Simulation summary

single Li interstitial in a-C:H with 36% H content, charge +1 e, most stable site in each amorphous cell, cell-averaged
functional: r2SCAN
remark: this method missed its lab check; the glass is a bond-switching model
shortest interatomic distance from Li: 2.12 Å

amorphous In2O3 with one added Li atom, charge +1 e, most stable site in each amorphous cell, cell-averaged
functional: r2SCAN
remark: this method missed its lab check; a learned potential made the glass
shortest interatomic distance from Li: 1.82 Å

GaN in P63mc, interstitial Li at the threading edge (a-type) dislocation, Burgers vector 1/3⟨11-20⟩, line along [0001], glide plane (1-100), core structure: 5/7 ring, one defect per 10.4 Å of line
functional: r2SCAN
distance between Li and its closest neighboring atom at the core, charge +1: 1.85 Å
Loewdin partial charge of the lithium atom at the dislocation core, for overall defect charge +1: 0.82 e
distance of the lowest-energy site from the dislocation core centre, charge state +1: 0.8 Å
percentage excess in Voronoi volume, in the pristine core, at its preferred site in charge state +1: 4.8 %

amorphous Ta3N5 with one added Li atom, charge +1 e, most stable site in each amorphous cell, cell-averaged
functional: r2SCAN
remark: this method missed its lab check; a learned potential made the glass
shortest interatomic distance from Li: 2.07 Å

interstitial Li in p-OSG (SiCOH), CH3/Si = 2/3, charge 0 e, most stable site in each amorphous cell, cell-averaged
functional: r2SCAN
remark: this method missed its lab check; the glass is a bond-switching model
shortest interatomic distance from Li: 2.05 Å

amorphous TiO2 with one added Li atom, charge +1 e, most stable site in each amorphous cell, cell-averaged
functional: r2SCAN
remark: this method missed its lab check; a learned potential made the glass
shortest interatomic distance from Li: 2.00 Å

amorphous Al2O3 with one added Li atom, charge +1 e, most stable site in each amorphous cell, cell-averaged
functional: r2SCAN
remark: this method missed its lab check; a learned potential made the glass
shortest interatomic distance from Li: 1.86 Å

interstitial Li in a-SiCN:H with 39 at.% H, charge +1 e, most stable site in each amorphous cell, cell-averaged
functional: r2SCAN
remark: this method missed its lab check; the glass is a bond-switching model
shortest interatomic distance from Li: 2.00 Å

amorphous Sc2O3 with one added Li atom, charge +1 e, most stable site in each amorphous cell, cell-averaged
functional: r2SCAN
remark: this method missed its lab check; a learned potential made the glass
shortest interatomic distance from Li: 1.83 Å